G0W0 from PBE run on CaAlSiN₃ (Cc, monoclinic), using the r²SCAN-relaxed structure finished: calculated band-gap energy = 5.4 eV; vs experiment: CaAlSiN3 (orthorhombic, Cmc21): band gap 4.91 eV